First-principles data

Q: What does SevenNet-l3i5 (machine-learned potential) give for KLaHf2O6 (Amm2, orthorhombic) (remark: without LO-TO splitting)?
A: The highest optical phonon frequency at Γ is 741 cm^-1.